## In2TlKI8 (I-4m2)
r2SCAN+rVV10 results
centre of gravity of the occupied In 5s states with respect to the top of the valence band: -5.58 eV
In 5p electron count per atom (filled states): 1.6
I 5p electron count per atom (filled states): 5.3
centre of gravity of the occupied I 5p states with respect to the top of the valence band: -0.98 eV